First-principles data

Formula	System	Theory	Remark	Result
amorphous multicomponent oxide with In, Ga and Zn cations in a mole ratio of 3:2:1	O atom (bonded to 2 In and 1 Ga; 3.33 Å from the defect) at interstitial H (charge -1; as H on metal; nearest metals In at 1.8 Å, Ga at 2.4 Å, Ga at 2.9 Å, In at 2.9 Å and Zn at 3.0 Å)	HSE06 on r2SCAN geometries	such values missed their lab check; a learned potential made the glass; usually not the lowest form at this charge	nuclear quadrupole coupling constant C_Q of ¹⁷O -4.14 MHz
amorphous gallium-zinc oxide (1:5 Ga:Zn)	O atom (bonded to 2 Ga and 1 Zn; 3.31 Å from the defect) at an O vacancy with one H 2.5 Å away (charge -1; as H on metal; the missing O was bonded to 1 Ga and 3 Zn; the metals nearest to the vacant site are Ga at 1.6 Å, Zn at 1.6 Å, Zn at 1.7 Å, Zn at 2.5 Å and Ga at 3.2 Å)	r²SCAN	such values missed their lab check; a learned potential made the glass; metals trap two of the electrons, and in HSE06 such forms are almost never as stable as charge +1	nuclear quadrupole coupling constant C_Q of ¹⁷O 5.16 MHz; asymmetry η_Q of the quadrupole coupling tensor 0.48
amorphous In-Ga-Zn oxide (In:Ga:Zn = 1:2:1)	O atom (bonded to 1 Ga and 3 Zn; 3.68 Å from the defect) at interstitial H (charge +1; as a hydroxyl; nearest metals Ga at 2.3 Å, In at 2.6 Å, Ga at 2.8 Å, Ga at 2.8 Å and Ga at 2.9 Å)	LAK on r2SCAN geometries	such values missed their lab check; a learned potential made the glass	nuclear quadrupole coupling constant C_Q of ¹⁷O 1.37 MHz
amorphous indium-gallium oxide (2:1 In:Ga)	O atom (bonded to 3 In and 1 Ga; 3.88 Å from the defect) at interstitial H (charge -1; as a hydroxyl; nearest metals Ga at 2.3 Å, In at 2.4 Å, In at 2.5 Å, In at 2.7 Å and In at 2.8 Å)	HSE06 on r2SCAN geometries	such values missed their lab check; a learned potential made the glass; it may ionize in a larger cell; metals trap two of the electrons, and in HSE06 such forms are almost never as stable as charge +1	nuclear quadrupole coupling constant C_Q of ¹⁷O 2.01 MHz